First-principles data

With r2SCAN+rVV10, we obtain for the reaction NH2* + MeOH → OMe* + NH3 (surface group's replacement) on amorphous Si2N2O with 1.7 NH2, 3.4 OH and 3.4 NH per nm² (A_cell = 1.18 nm²) (remark: its edge-sharing tetrahedra may be unusually reactive; one patch of a glass that a learned potential made) a zero-point energy correction to the reaction energy (separated reactants to separated products) of -0.02 eV.
Calculations on the etch step (*F)(*SbH)GaF2 → the surface without it + GaF3(g) (GaF3 leaving; once the site has reacted with 3 HF) on bare GaSb(110) (1.58 nm² cell) with r2SCAN+rVV10 yield a ΔZPE for the step to the separated products of -0.03 eV.
With r2SCAN+rVV10, we obtain for the ligand transfer F* + AlCl(CH3)2 → CH3* + AlFCl(CH3), which hands CH3 to a top Al atom (originally bonded to 2 O and 2 F; already with 1 CH3 in place of as many F) on fluorinated alpha-Al2O3(0001), 10.2 F/nm² (1.37 nm² slab cell) (remark: the ligand ends on another atom; the starting surface has a lower form) a zero-point energy correction to the reaction energy, from separated reactants to separated products of 0.01 eV.
With r2SCAN+rVV10, we obtain for the etch step (*Ge)(*GeH)2GeF + F(g) → (*GeH)2GeF2 + *Ge• (F• breaking the Ge-Ge back bond) on Ge(110), with one H on each top Ge atom (1.36 nm² cell) a ΔZPE of reaction (separated reactants → product) of 0.05 eV.
With r2SCAN+rVV10, we obtain for the reaction Hf-O + HCl → Hf-Cl + H-O of one molecule with one Hf-O bond in HfAl2O5 in non-crystalline form (site: one bond selected for low TS energy, length: 2.3 Å, attacked Hf neighbours: 7 O, leaving O neighbours: 2 Al + 1 Hf, angles to the bond at O: 99°, 128°) (remark: a learned potential made the glass; other bonds change too; the molecule falls apart with no barrier; the attacked bond doesn't fully break; includes a lasting rearrangement of the glass) a ΔE_ZPE for the reaction (starting from the free gas and the empty glass) of 0.16 eV.
With r2SCAN+rVV10, we obtain for the reaction Si-H + NH3 → Si-NH2 + H2 of one molecule with one Si-H bond in Si-rich a-SiN:H with 13 at.% H (Si52N56H16 model) (r(Si–H) = 1.48 Å, one bond selected for low ETS, attacked Si CN = 1 (H) + 3 (N), leaving H CN = 1 (Si)) (remark: the glass is a bond-switching model) a reaction zero-point correction ΔZPE (vs. free gas and empty glass, by-product outgassed) of -0.18 eV.
Calculations on the reaction Ta-N + CH3OH → Ta-OCH3 + H-N of one molecule with one Ta-N bond in Ta3N5 in non-crystalline form (for one 2.09 Å Ta–N linkage taken as typical, its attacked Ta having 5 bonds to N and its outgoing N bridging 4 Ta at 97°, 99° and 148° to the linkage) with r2SCAN+rVV10 (remark: a learned potential made the glass; other bonds change too; the molecule splits at another bond first; the attacked bond doesn't fully break) yield a ΔE_ZPE for the reaction (starting from the free gas and the empty glass) of 0.09 eV.
Calculations on the etch step (*Ge)2(*SiH)Ge• + F2(g) → (*Ge)2(*SiH)GeF + F(g) (the dangling bond taking F from F2) on dimerized Si0.5Ge0.5(100)-(2×1) with all dimer atoms singly capped by hydrogen (A_cell = 1.22 nm²) with r2SCAN+rVV10 (remark: one random arrangement of the alloy; other bonds change too) yield a zero-point energy correction to the reaction energy from separated reactants to separated products of -0.01 eV.